{"formula": "diamond cubic Si", "sg": "Fd-3m", "case": "vacancy of Si next to interstitial H, charge +1, C3v symmetry, local vibrational mode: the highest of 2, mainly a stretch of Si-H", "xc": "DFT-r2SCAN", "wave number within the harmonic approximation [cm⁻¹]": 2196, "harmonic mode frequency ω (64-site supercell, Brillouin zone sampled at one point) [cm⁻¹]": 2153, "harmonic LVM frequency ω after D-for-H substitution at the defect [cm⁻¹]": 1578, "harmonic wavenumber for ²⁸Si → ³⁰Si substitution at a site 1.48 Å from the H atom of the defect [cm⁻¹]": 2193}
{"formula": "Q³ α-cristobalite SiO2(101) surface (4.9 SiOH nm⁻²)", "case": "band of the bend of OH bonded to Hf and Si (the lower in wavenumber of 2 such; one mode per cell) at the reacting site before the step Hf-O-H* + SiCl4 → Hf-O-SiCl3* + HCl (earlier: HfCl4 binds at O-H and loses Cl as HCl, then H2O replaces the grafted group's Cl with OH, releasing HCl (three times)), 1.6 nm² cell", "xc": "rev-vdW-DF2", "remark": "such values missed their lab check in r2SCAN+rVV10; less sure, as it couples to atoms that were held", "wave number (harmonic) [cm⁻¹]": 499}